H2 adsorbed on a full inhibitor layer of trimethylamine (bound by NMe3 → C3H8N* + ½ H2; 3.3 per nm²) on pristine Mo(110) (1.54 nm² supercell) was studied in rev-vdW-DF2//r2SCAN+rVV10 (remark: r2SCAN+rVV10 missed its lab check on layers' densities and losses), where its ΔE_ads for the molecularly adsorbed state (negative = stable) equals -0.11 eV.
The reaction Mo(PhEt)2 → Mo(PhEt)* + PhEt (Mo(PhEt)2 = bis(ethylbenzene)molybdenum) on β-Si3N4(0001) slab carrying 6.0 OH and 6.0 NH surface groups per nm² (1.50 nm² supercell) was studied in HSE06-D3(BJ)//r2SCAN+rVV10 (remark: r2SCAN+rVV10 missed its lab check on barriers; a higher saddle may lie on the way; a lower path may exist; the slab has a lower form), where its activation energy from the adsorbed state equals 2.32 eV and its transition-state energy relative to the separated reactants equals 1.33 eV.
The reaction Co(CO)3(NO) → O* + C3CoNO3* at a full inhibitor layer of butanethiol (bound by BuSH → C4H9S* + ½ H2; 5.6 per nm²) on pristine TiN(100) (1.78 nm² supercell) was studied in r2SCAN+rVV10 (remark: not checked against measurements; a higher saddle may lie on the way; an unconfirmed saddle; its electronic state is in doubt; the inhibitors move aside, over an unknown barrier; the reference layer relaxed to a lower form), where its activation energy from the adsorbed state equals 2.32 eV.
H2 adsorbed on amorphous MoO3 with 4.1 OH per nm² (a model of molybdenum's native oxide), carrying the product of O-H* + Mo(NtBu)2(NMe2)2 → O-Mo(NtBu)2(NMe2)* + HNMe2 (1.46 nm² supercell) was studied in HSE06-D3(BJ)//r2SCAN+rVV10 (remark: not checked against measurements; one patch of a glass that a learned potential made), where its ΔE_ads for the molecularly adsorbed state (negative = stable) equals -0.12 eV.
The reaction O-[C3H9Si]* + HfCl4 → O-HfCl3* + [C3H9Si]Cl at a full inhibitor layer of (dimethylamino)trimethylsilane (bound by SiMe3(NMe2) → SiC3H9* + C2H6N*; 0.7 per nm²) on dried a-SiO2 with strained, exposed Si sites and 1.4 free OH/nm² (1.45 nm² surface unit cell, gas-phase pressure of 10 Pa) was studied in transition-state theory on ωB97M-V//r2SCAN+rVV10 (remark: not checked against measurements; one patch of a glass that a learned potential made; the slab has a lower form; with estimated vibrations), where its base-10 logarithm of the per-site net rate in s⁻¹ at 150 °C, assuming no competing reactions equals -14.6, its base-10 logarithm of the per-site net rate in s⁻¹ at 250 °C, assuming no competing reactions equals -12.1 and its base-10 logarithm of the per-site net rate in s⁻¹ at 350 °C, assuming no competing reactions equals -10.3.
Within r2SCAN+rVV10, the reaction Ru(acac)3 → C15H20O6Ru* + H* (by C-H scission, on the surface's metal atoms; Ru(acac)3 = tris(acetylacetonato)ruthenium) on clean distorted cubic-phase TaN(100) (1.54 nm² supercell) (remark: not checked against measurements; a structure isn't fully relaxed; the ideal slab's distortion is peculiar to this cell) is found to have a reaction energy from the separated reactants to the adsorbed products of -6.52 eV.
The reaction Zr(NMe2)4 → C8H23N4Zr* + H* (by C-H scission; Zr(NMe2)4 = tetrakis(dimethylamido)zirconium) on model Ru native oxide: disordered RuO2 overlayer on Ru(0001), 3.8 OH per nm² (1.57 nm² supercell) was studied in rev-vdW-DF2//r2SCAN+rVV10 (remark: not checked against measurements; its electronic state is in doubt; one patch of a glass that a learned potential made), where its reaction energy from the separated reactants to the adsorbed products equals -3.00 eV.
Within r2SCAN+rVV10, the reaction O-[C3H9Si]* + ZrCl4 → O-ZrCl3* + [C3H9Si]Cl at a full inhibitor layer of (dimethylamino)trimethylsilane (bound by SiMe3(NMe2) + H* → SiC3H9* + C2H7N; 2.5 per nm²) on amorphous HfO2 with 6.7 OH per 100 Å² of surface (1.19 nm² supercell) (remark: one patch of a glass that a learned potential made) is found to have a partial charge of the reacting O atom at the transition state from Bader analysis of -1.33 e, a partial charge of the reacting Si atom at the transition state from Bader analysis of 2.82 e, a partial charge of the reacting Zr atom at the transition state from Bader analysis of 2.54 e and a partial charge of the reacting Cl atom at the transition state from Bader analysis of -0.68 e.
Within rev-vdW-DF2//r2SCAN+rVV10, bis(cyclopentadienyl)ruthenium adsorbed on a full inhibitor layer of ethanol (bound by EtOH → C2H5O* + ½ H2; 5.7 per nm²) on pristine Ru(0001) (1.57 nm² supercell) (remark: not checked against measurements) is found to have a ΔE_ads for the molecularly adsorbed state (negative = stable) of -0.46 eV.
The reaction Hf(NMe2)4 → Hf(NMe2)3* + NMe2* (Hf(NMe2)4 = tetrakis(dimethylamido)hafnium) at a full inhibitor layer of butanethiol (bound by BuSH → C4H9S* + ½ H2; 6.1 per nm²), less one molecule per cell, on bare W(110) (1.48 nm² cell, gas at 10 Pa) was studied in transition-state theory on r2SCAN+rVV10 (remark: not checked against measurements; from a constrained structure, not a true saddle; the reference layer relaxed to a lower form; with estimated vibrations), where its log10 of the prefactor of the reaction from the adsorbed state in s⁻¹ at 250 °C equals 8.2 and its log10 of the first-order rate constant for reaction of the adsorbed species, in s⁻¹, at 250 °C equals -44.5.
The reaction Ru(C5H5)* + H2 → RuH* + CpH on OH-terminated amorphous TiO2 (4.1 OH per nm²) carrying O-Ru(C5H5)* formed via O-H* + RuCp2 → O-Ru(C5H5)* + CpH (1.46 nm² supercell) was studied in rev-vdW-DF2//r2SCAN+rVV10 (remark: not checked against measurements; a structure isn't fully relaxed; one patch of a glass that a learned potential made; the reference surface relaxed to a lower form), where its ΔEr for non-interacting reactants going to non-interacting products equals 2.91 eV.
Within r2SCAN+rVV10, the reaction C10H23OSi* + H2 → C10H24OSi + H* at a full inhibitor layer of (dimethylamino)dimethyl(octyl)silane (bound by SiMe2(nOct)(NMe2) + H* → SiC10H23* + C2H7N; 2.7 per nm²) on amorphous Al2O3 with 7.2 OH per 100 Å² of surface (1.11 nm² supercell) (remark: one patch of a glass that a learned potential made; the slab has a lower form) is found to have a H–Al bond length of the newly formed bond in the product of 1.64 Å.
The reaction HfCp2Me2 → HfC11H13* + CH3* (HfCp2Me2 = bis(cyclopentadienyl)dimethylhafnium) at a full inhibitor layer of aniline (bound by aniline → C6H6N* + ½ H2; 5.4 per nm²) on pristine Cu(111) (1.48 nm² surface unit cell, gas-phase pressure of 10 Pa) was studied in transition-state theory on optB88-vdW//r2SCAN+rVV10 (remark: not checked against measurements; a surface atom is drawn up, over an unknown barrier; from a constrained structure, not a true saddle; the final products' energy is unknown; the top may be a constrained point on the way into the layer; with estimated vibrations), where its base-10 logarithm of the per-site net rate in s⁻¹ at 150 °C, assuming no competing reactions equals -43.7, its base-10 logarithm of the per-site net rate in s⁻¹ at 250 °C, assuming no competing reactions equals -35.8 and its base-10 logarithm of the per-site net rate in s⁻¹ at 350 °C, assuming no competing reactions equals -30.3.
Within transition-state theory on HSE06-D3(BJ)//r2SCAN+rVV10, the reaction RuCpEt(CO)2 → Ru(C5H5)Et(CO)* + CO (RuCpEt(CO)2 = dicarbonyl(cyclopentadienyl)(ethyl)ruthenium) on wz-CoO(0001) with 5.7 bridging OH nm⁻², as a model of the native oxide on cobalt (1.40 nm² surface unit cell, gas-phase pressure of 10 Pa) (remark: r2SCAN+rVV10 missed its lab check on sticking probabilities; a higher saddle may lie on the way; other bonds change too; with estimated vibrations) is found to have a base-10 logarithm of the per-site net rate in s⁻¹ at 150 °C, assuming no competing reactions of -18.7, a base-10 logarithm of the per-site net rate in s⁻¹ at 250 °C, assuming no competing reactions of -15.5, a base-10 logarithm of the per-site net rate in s⁻¹ at 350 °C, assuming no competing reactions of -13.3 and a base-10 logarithm of the per-site net rate in s⁻¹ at 450 °C, assuming no competing reactions of -11.7.